Calculated properties

Rb3GdF6 in C2/m, monoclinic by DFT-HSE06 → calculated band gap 7.8 eV